PET-OMat-S+D3(BJ) (machine-learned potential) predicts that rhombohedral ordered In₀.₆Al₀.₄P₀.₄As₀.₆ [R3m] has a minimum optical phonon frequency ω_min at the Γ point (imaginary modes negative) of 33.42 cm^-1.
MACE-MPA-0 (machine-learned potential) predicts that CuAu-type CuInS₂ (+2% (100) biaxial strain) has a minimum optical phonon frequency ω_min at the Γ point (imaginary modes negative) of 66.29 cm^-1.